compound & symmetry & system & theory & remark & result \\
\hline
B1 InN & - & (110) slab, 9.8 Å film & PET-OMat-S (machine-learned potential) & - & surface energy 1.38 J/m² \\
CoAl intermetallic & P$\bar{6}$m2 & - & PBEsol & - & density of states within about 0.2 eV of the Fermi level 0.666 states/eV per atom; mean Fermi velocity 4.407 10⁵ m/s; spin polarisation near the Fermi level -11.64 %; largest spin moment on one atom 0.626 μB \\
Al3NPAs & P3m1 & - & r2SCAN & - & lattice constant a 3.662 Å; lattice constant c 9.077 Å; density 3.165 g/cm³; mean distance to the nearest neighbour 2.147 Å; shortest distance between two atoms 1.885 Å \\
CaFe$_{2}$PAs & I4mm & - & PET-OMat-S (machine-learned potential) & - & formation energy -0.69 eV per atom \\
BiSb3Se3Te3 & Cm & sheet, 2 layers & HSE06 & doubtful: the step to a band edge, which was taken from another method's bands, may not hold here & ionization potential 4.91 eV \\
luzonite-type AlGa$_{3}$As$_{4}$ & - & Sn atom occupying a Ga lattice site (Sn$_\text{Ga}$), 1 in 12 & PET-OMAD-S (machine-learned potential) & - & substitution energy 0.68 eV \\
D022 VNi3 & I4/mmm & (100) surface, 3.5 Å film & PBEsol & - & surface energy 2.95 J/m² \\
In4AsP3 & P-43m & - & PET-OMAD-S (machine-learned potential) & - & volume 26.1 Å³ per atom \\